SnPtS2Se2 (#10) by PBE+D3(BJ) -> wavenumber of the lowest-lying optical phonon at the Brillouin zone centre (negative if imaginary) 92.62 cm^-1
FePtNi6 (#123) by PET-OMat-S (machine-learned potential) -> wavenumber of the lowest-lying optical phonon at the Brillouin zone centre (negative if imaginary) 115.9 cm^-1
NaLiZnS2 (#119) by PBEsol -> wavenumber of the lowest-lying optical phonon at the Brillouin zone centre (negative if imaginary) 44.53 cm^-1, ε_∞ (isotropic average) 4.868, n_∞ (orientational average) 2.206, birefringence (n_e − n_o) -0.117
ordered Sn0.25Ge0.75Te (#160) by PET-OMat-S (machine-learned potential) -> wavenumber of the lowest-lying optical phonon at the Brillouin zone centre (negative if imaginary) 46.08 cm^-1